Calculated properties

rearranged form of α-cristobalite SiO2(101) with NH2, after replacing 4.9 NH2 per nm² by Cl, 1.63 nm² surface cell / r²SCAN+rVV10 (remark: the surface is metastable, as it has a lower form) / number of broken back bonds per cell 0.0
Cl/Mo(110) with 10.7 Cl atoms nm⁻² adsorbed on the originally clean surface, 0.84 nm² surface cell / r²SCAN+rVV10 / number of broken back bonds per cell 0.0
fluorinated monoclinic ZrO2 (001) surface with 7.5 F in bridging sites per nm², after 7.5 HF per nm² adsorbed, 1.07 nm² surface cell / r²SCAN+rVV10 (remark: a rebuilt layer, which a real surface needn't reach) / number of broken back bonds per cell 4
hydroxyl-terminated alpha-Al2O3 (0001) (15.3 bridging OH per nm²) at a HCl coverage of 4.4 per nm², 1.37 nm² surface cell / r²SCAN+rVV10 / number of broken back bonds per cell 0.0
Br-exchanged Si(111):H (one H per top Si atom) with 5.2 H per nm² converted to Br, 1.15 nm² surface cell / r²SCAN+rVV10 / number of broken back bonds per cell 0.0
hydroxylated monoclinic HfO2(001), with 7.6 bridging OH per nm², after adsorbing 0.9 HF per nm², 1.05 nm² cell / r²SCAN+rVV10 / number of broken back bonds per cell 0.0
S/Al(110) with 8.9 S atoms nm⁻² adsorbed on the originally clean surface, 0.90 nm² surface cell / r²SCAN+rVV10 (remark: a rebuilt layer, which a real surface needn't reach) / number of broken back bonds per cell 16
initially bare bixbyite In2O3(111), after replacing 0.6 O per nm² by 2 Br each, 1.78 nm² cell / r²SCAN+rVV10 / number of broken back bonds per cell 0.0
Br/Ru(0001) with 4.0 Br atoms nm⁻² adsorbed on the originally clean surface, 0.76 nm² surface cell / r²SCAN+rVV10 / number of broken back bonds per cell 0.0
AlN(10-10), with one OH on each top Al and one H on each top N, after adsorbing 2.2 HF per nm², 0.93 nm² cell / r²SCAN+rVV10 (remark: a rebuilt layer, which a real surface needn't reach; the starting surface has a lower form) / number of broken back bonds per cell 5
O/Cu(110) with 11.2 O atoms nm⁻² adsorbed on the originally clean surface, 0.72 nm² surface cell / r²SCAN+rVV10 (remark: a rebuilt layer, which a real surface needn't reach; r2SCAN+rVV10's magnetism here may be an artefact) / number of broken back bonds per cell 24
initially clean w-ZnO(10-10) after exchanging 0.7 O per nm² for 2 Br each, 1.34 nm² surface cell / r²SCAN+rVV10 / number of broken back bonds per cell 0.0
Si0.5Ge0.5(100)-(2×1), initially with one H on each dimer atom, in which 1.6 H per nm² have been swapped for Cl, 1.23 nm² surface cell / r²SCAN+rVV10 (remark: one random arrangement of the alloy) / number of broken back bonds per cell 0.0
rearranged form of amorphous Si3N4 with F and NH, after replacing 2.6 N per nm² by 3 F each, 1.16 nm² surface cell / r²SCAN+rVV10 (remark: a rebuilt layer, which a real surface needn't reach; one patch of a glass that a learned potential made) / number of broken back bonds per cell 2
initially bare W(110), after adsorbing 14.2 O per nm², 0.85 nm² cell / r²SCAN+rVV10 / number of broken back bonds per cell 0.0
cubic TaN(100) + 5.2 Cl/nm² (adsorbed on the bare surface), 0.77 nm² surface cell / r²SCAN+rVV10 (remark: r2SCAN+rVV10's magnetism here may be an artefact; the starting surface has a lower form) / number of broken back bonds per cell 0.0
reconstruction of the clean β-phase Ga2O3 (010) face, after HCl adsorption (2.9 molecules nm⁻²), 1.37 nm² surface cell / r²SCAN+rVV10 / number of broken back bonds per cell 0.0
TiN(100) slab, initially bare, with H surface coverage of 22.4 atoms per square nanometre, 0.71 nm² surface cell / r²SCAN+rVV10 (remark: a rebuilt layer, which a real surface needn't reach) / number of broken back bonds per cell 12
diamond(100)(2×1) + 15.8 O/nm², adsorbed on the bare symmetric-dimer surface, 1.01 nm² surface cell / r²SCAN+rVV10 (remark: a rebuilt layer, which a real surface needn't reach; r2SCAN+rVV10's magnetism here may be an artefact) / number of broken back bonds per cell 16
otherwise bare anatase TiO2(101) slab carrying 2.6 adsorbed HBr per nm², 1.16 nm² surface cell / r²SCAN+rVV10 / number of broken back bonds per cell 0.0
hydroxylated rutile SnO2(110), with 4.7 terminal OH and 4.7 bridging OH per nm², after replacing 4.7 OH per nm² by F, 1.29 nm² surface cell / r²SCAN+rVV10 (remark: sensitive to the slab's thickness) / number of broken back bonds per cell 0.0
NiAl(110) slab, initially bare, with S surface coverage of 8.7 atoms per square nanometre, 0.92 nm² surface cell / r²SCAN+rVV10 (remark: a rebuilt layer, which a real surface needn't reach) / number of broken back bonds per cell 14
Cl/ML-MoS2 at 8.6 Cl per nm², 1.40 nm² surface cell / r²SCAN+rVV10 (remark: a rebuilt layer, which a real surface needn't reach) / number of broken back bonds per cell 14
clean (100) surface of MgO following HF adsorption to a coverage of 8.5 molecules/nm², 1.41 nm² surface cell / r²SCAN+rVV10 (remark: a rebuilt layer, which a real surface needn't reach) / number of broken back bonds per cell 26